Calculated properties

ωB97M-V/SMD//B3LYP-D4 gives the intermediate in the aqueous cleavage of the Si-H bond of Si(SiH3)3-H (a cluster model of silicon) by HF2⁻ (3 further explicit waters, etchant at 1 mol/L, associative path; at this point: adduct) a Si-H WBO (bond to leaving group) of 0.90, an IAO partial charge of the central Si of 0.34 e, an IAO partial charge of the leaving hydrogen atom of -0.14 e and a Si–F Wiberg index for the newly created bond of 0.25. ωB97M-V/SMD//B3LYP-D4 predicts that the intermediate in the aqueous oxidation of the Si-H bond of Si(OH)3-H by HO2⁻ (3 further explicit waters, etchant at 1 mol/L, multistep oxidation; at this point: adduct) has a Si-H WBO (bond to leaving group) of 0.78, an IAO partial charge of the central Si of 1.62 e and an IAO partial charge of the leaving hydrogen atom of -0.26 e. ωB97M-V/SMD//B3LYP-D4 predicts that the second transition state in the aqueous cleavage of the Si-H bond of Si(OSiH3)3-H (a cluster model of silicon's native oxide) by NH3 (3 further explicit waters, etchant at 1 mol/L, associative path; at this point: Si-H breaks and 3 H transfers) has a Si-H WBO (bond to leaving group) of 0.41, an IAO partial charge of the central Si of 1.68 e and an IAO partial charge of the leaving hydrogen atom of -0.26 e. ωB97M-V/SMD//B3LYP-D4 gives the first intermediate in the aqueous cleavage of the Si-H bond of SiH2(GeH3)-H (a cluster model of SiGe) by OH⁻ (3 further explicit waters, etchant at 1 mol/L, associative path; at this point: adduct) a Si-H WBO (bond to leaving group) of 0.90, an IAO partial charge of the central Si of 0.76 e, an IAO partial charge of the leaving hydrogen atom of -0.19 e and a Si–O Wiberg index for the newly created bond of 0.46.